Simulation summary

Compound & Symmetry & Method & Result \\
\hline
La$_{4}$P$_{3}$S & Cmmm & r²SCAN+rVV10 & Fermi-level DOS projected onto La 5d orbitals (per eV per La atom) 0.36; Fermi-level DOS projected onto La 4f orbitals (per eV per La atom) 0.050; Fermi-level DOS projected onto P 3p orbitals (per eV per P atom) 0.063; Fermi-level DOS projected onto S 3p orbitals (per eV per S atom) 0.036 \\
ZrTa$_{2}$AlC$_{2}$ (zirconium tantalum aluminum carbide) & P6$_{3}$/mmc & r²SCAN & Fermi-level DOS projected onto Zr 4d orbitals (per eV per Zr atom) 0.18; Fermi-level DOS projected onto Ta 5d orbitals (per eV per Ta atom) 0.44; Fermi-level DOS projected onto Al 3p orbitals (per eV per Al atom) 0.071; Fermi-level DOS projected onto C 2p orbitals (per eV per C atom) 0.11 \\